Compound  System  Theory  Remark  a_iso(¹⁷O) [MHz]  ¹⁷O anisotropic hfi parameter (A∥ − a)/2 [MHz]  Nuclear quadrupole coupling constant of ¹⁷O [MHz]  Voronoi spin population of the atom [electrons]
α-quartz O2Si  platinum incorporated on the silicon sublattice, charge +1, spin 1/2, about C2 symmetry, nucleus: O with 1 Si at 1.68 Å and 1 Pt at 1.83 Å, 1.83 Å from the atom with the most spin, mean of 2 alike  PBEsol on HSE06 geometries  the ground state is unsure  0.92  -16.9  -6.41  0.075